Simulation summary

According to r²SCAN+rVV10, the reaction Si-C + H2 → Si-H + H-C of one molecule with one Si-C bond in a-SiC:H with 42 at.% H (modeled as Si40C44H60) (at one 1.88 Å bond picked as typical, with the attacked Si bonded to 4 C, and the leaving C to 2 H and 2 Si at angles of 107°, 108° and 111° to the bond, with the molecule beside it, before it reacts) (remark: the glass is a bond-switching model) has a Bader effective charge of the Si being attacked of 2.72 e, a q_Bader(leaving C) of -1.44 e, a partial charge (Bader) on the attacking H of the molecule of 0.00 e and a Bader charge of the transferred hydrogen of -0.01 e.

According to r²SCAN+rVV10, the reaction Si-O + H2O → Si-OH + H-O of one molecule with one Si-O bond in low-density SiO2 glass (at one 1.63 Å bond picked as typical, with the attacked Si bonded to 4 O, and the leaving O to 2 Si at an angle of 127° to the bond, before the molecule comes) (remark: the glass is a bond-switching model) has a Bader effective charge of the Si being attacked of 3.26 e and a q_Bader(leaving O) of -1.62 e.

At the r²SCAN+rVV10 level, the reaction Si-O + HCl → Si-Cl + H-O of one molecule with one Si-O bond in hydrogen-free silicon oxycarbide glass with 9 atomic percent carbon (simulated as Si42C10O64) (at one 1.68 Å bond picked for a low product, with the attacked Si bonded to 3 O and 1 C, and the leaving O to 2 Si at an angle of 125° to the bond, in the product) (remark: the glass is a bond-switching model) shows a Bader effective charge of the Si being attacked of 3.04 e, a q_Bader(leaving O) of -1.46 e, a Bader charge q of the Cl from the incoming molecule of -0.73 e and a Bader charge of the transferred hydrogen of 0.64 e.

At the r²SCAN+rVV10 level, the reaction Si-H + H2O → Si-OH + H2 of one molecule with one Si-H bond in hydrogenated amorphous silicon carbonitride (SiCN:H) with 21% H (modelled as Si46N32C26H28) (at one 1.49 Å bond picked for a low transition state, with the attacked Si bonded to 1 H, 1 N and 2 C, and the leaving H to 1 Si, with the molecule beside it, before it reacts) (remark: the glass is a bond-switching model) shows a Bader effective charge of the Si being attacked of 2.63 e, a q_Bader(leaving H) of -0.67 e, a Bader charge q of the O from the incoming molecule of -1.26 e and a Bader charge of the transferred hydrogen of 0.59 e.

At the r²SCAN+rVV10 level, the reaction Si-O + HBr → Si-Br + H-O of one molecule with one Si-O bond in organosilicate glass (SiCOH) with one methyl group to each Si (modelled as Si22C22O33H66) (at one 1.63 Å bond picked as typical, with the attacked Si bonded to 3 O and 1 C, and the leaving O to 2 Si at an angle of 130° to the bond, before the molecule comes) (remark: the glass is a bond-switching model) shows a Bader effective charge of the Si being attacked of 3.15 e and a q_Bader(leaving O) of -1.64 e.

At the r²SCAN+rVV10 level, the reaction Si-H + CH3OH → Si-OCH3 + H2 of one molecule with one Si-H bond in amorphous SiCN:H with a hydrogen content of 39 at.% (simulation cell Si36N22C28H54) (at one 1.49 Å bond picked for a low product, with the attacked Si bonded to 1 H, 1 N and 2 C, and the leaving H to 1 Si, with the molecule beside it, before it reacts) (remark: the glass is a bond-switching model) shows a Bader effective charge of the Si being attacked of 2.84 e, a q_Bader(leaving H) of -0.67 e, a Bader charge q of the O from the incoming molecule of -1.16 e and a Bader charge of the transferred hydrogen of 0.60 e.

According to r²SCAN+rVV10, the reaction Si-CH3 + H2 → Si-H + CH4 of one molecule with one Si-CH3 bond in organosilicate glass (SiCOH) with two methyl groups to three Si (modelled as Si27C18O45H54) (at one 1.83 Å bond picked for a low transition state, with the attacked Si bonded to 3 O and 1 C, and the leaving C to 3 H and 1 Si at angles of 110°, 111° and 113° to the bond, at the transition state) (remark: the glass is a bond-switching model; other bonds change too) has a Bader effective charge of the Si being attacked of 3.19 e, a q_Bader(leaving C) of -0.54 e, a partial charge (Bader) on the attacking H of the molecule of -0.50 e and a Bader charge of the transferred hydrogen of 0.12 e.

According to r²SCAN+rVV10, the reaction Si-C + HF → Si-F + H-C of one molecule with one Si-C bond in carbon-bridged OSG (SiCOH) with bridging CH2:O = 1:3 (model Si32C16O48H32) (at one 1.86 Å bond picked for a low transition state, with the attacked Si bonded to 2 O and 2 C, and the leaving C to 2 H and 2 Si at angles of 105°, 106° and 126° to the bond, in the product) (remark: the glass is a bond-switching model) has a Bader effective charge of the Si being attacked of 3.16 e, a q_Bader(leaving C) of -0.73 e, a Bader charge q of the F from the incoming molecule of -0.86 e and a Bader charge of the transferred hydrogen of 0.05 e.

At the r²SCAN+rVV10 level, the reaction Si-O + NH3 → Si-NH2 + H-O of one molecule with one Si-O bond in methyl-terminated OSG (SiCOH) with Me/Si ≈ 0.33 (Si30C10O55H30 cell) (at one 1.61 Å bond picked as typical, with the attacked Si bonded to 4 O, and the leaving O to 2 Si at an angle of 132° to the bond, before the molecule comes) (remark: the glass is a bond-switching model) shows a Bader effective charge of the Si being attacked of 3.27 e and a q_Bader(leaving O) of -1.63 e.

According to r²SCAN+rVV10, the reaction Si-H + NH3 → Si-NH2 + H2 of one molecule with one Si-H bond in a-SiN:H with 20 at.% H (Si44N62H26 model) (at one 1.46 Å bond picked as typical, with the attacked Si bonded to 1 H and 3 N, and the leaving H to 1 Si, with the molecule beside it, before it reacts) (remark: the glass is a bond-switching model) has a Bader effective charge of the Si being attacked of 2.92 e, a q_Bader(leaving H) of -0.64 e, a Bader charge q of the N from the incoming molecule of -1.22 e and a Bader charge of the transferred hydrogen of 0.42 e.

At the r²SCAN+rVV10 level, the reaction Si-N + H2 → Si-H + H-N of one molecule with one Si-N bond in amorphous Si2N2O (at one 1.73 Å bond picked as typical, with the attacked Si bonded to 1 O and 3 N, and the leaving N to 3 Si at angles of 86° and 119° to the bond, with the molecule beside it, before it reacts) (remark: a learned potential made the glass) shows a Bader effective charge of the Si being attacked of 3.12 e, a q_Bader(leaving N) of -2.32 e, a partial charge (Bader) on the attacking H of the molecule of -0.10 e and a Bader charge of the transferred hydrogen of 0.05 e.

At the r²SCAN+rVV10 level, the reaction Si-N + NH3 → Si-NH2 + H-N of one molecule with one Si-N bond in non-crystalline Si3N4 (at one 1.84 Å bond picked as typical, with the attacked Si bonded to 4 N, and the leaving N to 3 Si at angles of 102° and 118° to the bond, at the transition state) (remark: a learned potential made the glass; other bonds change too; the highest of 2 saddles; a higher saddle may lie on the way) shows a Bader effective charge of the Si being attacked of 3.09 e, a q_Bader(leaving N) of -2.07 e, a Bader charge q of the N from the incoming molecule of -1.67 e and a Bader charge of the transferred hydrogen of 0.48 e.

According to r²SCAN+rVV10, the reaction Si-N + HF → Si-F + H-N of one molecule with one Si-N bond in Si52N56H16 model of Si-rich a-SiN:H with 13% hydrogen content (at one 1.79 Å bond picked for a low product, with the attacked Si bonded to 3 N and 1 Si, and the leaving N to 3 Si at angles of 111° and 128° to the bond, with the molecule beside it, before it reacts) (remark: the glass is a bond-switching model) has a Bader effective charge of the Si being attacked of 2.22 e, a q_Bader(leaving N) of -2.24 e, a Bader charge q of the F from the incoming molecule of -0.81 e and a Bader charge of the transferred hydrogen of 0.71 e.

According to r²SCAN+rVV10, the reaction Si-OH + HCl → Si-Cl + H2O of one molecule with one Si-OH bond in amorphous SiO2 with one OH group per six Si atoms (Si36O75H6 model) (at one 1.62 Å bond picked as typical, with the attacked Si bonded to 4 O, and the leaving O to 1 H and 1 Si at an angle of 114° to the bond, at the transition state) (remark: the glass is a bond-switching model; the highest of 2 saddles) has a Bader effective charge of the Si being attacked of 3.16 e, a q_Bader(leaving O) of -1.28 e, a Bader charge q of the Cl from the incoming molecule of -0.74 e and a Bader charge of the transferred hydrogen of 0.62 e.

According to r²SCAN+rVV10, the reaction Si-F + NH3 → Si-NH2 + HF of one molecule with one Si-F bond in amorphous silicon oxyfluoride (SiOF) whose F atomic fraction is 7% (represented by Si36F8O68) (at one 1.58 Å bond picked as typical, with the attacked Si bonded to F at 1.58, O at 1.61, O at 1.61 and O at 1.61 Å, and the leaving F to 1 Si, with the molecule beside it, before it reacts) (remark: the glass is a bond-switching model) has a Bader effective charge of the Si being attacked of 3.28 e, a q_Bader(leaving F) of -0.86 e, a Bader charge q of the N from the incoming molecule of -1.29 e and a Bader charge of the transferred hydrogen of 0.46 e.

At the r²SCAN+rVV10 level, the reaction Si-O + HF → Si-F + H-O of one molecule with one Si-O bond in amorphous SiO_x network with stoichiometry x = 1.5 (represented by Si44O66) (at one 1.65 Å bond picked for a low transition state, with the attacked Si bonded to 3 O and 1 Si, and the leaving O to 2 Si at an angle of 136° to the bond, before the molecule comes) (remark: the glass is a bond-switching model) shows a Bader effective charge of the Si being attacked of 2.42 e and a q_Bader(leaving O) of -1.64 e.